r²SCAN+rVV10 run on free-standing (101) slab of tetragonal (P42/nmc) Hf0.5Zr0.5O2 with 6 cation layers, indexed on a 3.6 × 3.6 × 5.2 Å cell, Hf and Zr in alternate planes, bare, doped with 1 Y for Hf and 1 interstitial H per 45 Å² cell, dopants in the second cation layer (remark: not checked against measurements; the doped film is only metastable) finished: mean effective coordination number of Y = 7.6, mean bond length of Y = 2.335 Å, mean Bader charge of Y = 2.26 e, shortest distance from Y to H = 3.85 Å, mean change in the bond vectors far from the dopants = 0.03 Å